Simulation summary

Q: What does sX-LDA give for a neutral Ga-on-N antisite (next to 1 B) in Ga$_2$BN$_3$ (Imm2, #44) (periodic cell with 30 atoms)?
A: The calculated width of the largest electronic gap close to E$_F$ is 1.395 eV and the calculated E$_{LUMO}$ − E$_{HOMO}$ is 1.395 eV.